BaCaPd in P21/m | DFT-r2SCAN | average nearest-neighbor distance at the 2-coordinate Pd site: 2.923 angstrom